| Formula | Symmetry | System | Theory | Result |
|---|---|---|---|---|
| Zn₁₆Ge₁₅BiSb₃₁Te | P1, #1 | - | HSEsol | density 5.73 g/cm³; energy above competing phases 48 meV/atom |
| La₃Fe₄Si₂B₂I | I4̄m2, #119 | - | r2SCAN | formation energy -0.47 eV per atom |
| Ca₄Th₃Sn₂As₈ | R3̄m, #166 | - | r2SCAN+rVV10 | bulk modulus 60 GPa |
| KNa₂BiO₄ | P2/c, #13 | - | r2SCAN+rVV10 | density 5.31 g/cm³; energy above competing phases -7 meV/atom; cohesive energy 3.69 eV/atom |
| PbCdTeO6 | P-31c | - | r2SCAN | net magnetic moment 0.00 μB per atom |
| K₂HfGeO₅ | P4/nmm, #129 | - | r2SCAN | volume 15.8 Å³ per atom |
| Ca2Sc2O5 | Cmcm | - | r2SCAN | net magnetic moment 0.00 μB per atom |
| Ni2Co3Te8 | P-3m1 | - | r2SCAN | net magnetic moment 0.00 μB per atom |
| Co3In6Te | I4/mmm | (101) surface | r2SCAN | surface energy 0.84 J/m² |
| Bi6CuZr6S19Cl5 | Pmn21 | - | r2SCAN+rVV10 | volume 24.2 Å³ per atom |
| Cs₂Ti₃O₆ | P1̄, #2 | - | r2SCAN | largest atomic moment 0.22 μB; magnetisation 0.00 T; size of the spin polarisation at Fermi level 0.00 % |
| Li₈InO₆ | R3̄, #148 | - | r2SCAN | density 3.30 g/cm³; energy above competing phases 59 meV/atom; cohesive energy 3.99 eV/atom; states at Fermi level 0.46 per eV per atom |